{"formula": "chalcopyrite copper aluminium diselenide", "sg": "I-42d, No. 122", "xc": "DD-RSH-CAM with spin-orbit coupling", "calculated band-gap energy [eV]": 3.0, "experimental value": "band gap = 2.67 eV (direct)"}
{"formula": "tetragonal Al2MgLa", "sg": "I4_1/amd, No. 141", "xc": "r²SCAN", "E_form [eV per atom]": -0.4}